reaction [Zn(H2O)6]²⁺ + C2H8N2 ⇌ [Zn(C2H8N2)(H2O)4]²⁺ + 2 H2O in aqueous solution, ligand, in any protonation state: ethylenediamine | PBE0-D3(BJ)/SMD//B3LYP-D4 with no outer waters (remark: the same calculation in ωB97M-V/SMD missed its lab check; the method's mean absolute error on like measurements is 8.8 log units) | log10 of the binding constant at 25 °C 12.4
reaction [Cu(H2O)4]⁺ + C3H5NO2S²⁻ ⇌ [Cu(C3H5NO2S)(H2O)]⁻ + 3 H2O in aqueous solution, ligand, in any protonation state: L-cysteinate | LC-ωPBE-D3(BJ)/SMD//B3LYP-D4 with no outer waters (remark: the same calculation in ωB97M-V/SMD missed its lab check; the method's mean absolute error on like measurements is 8.8 log units) | log10 of the binding constant at 25 °C 27.0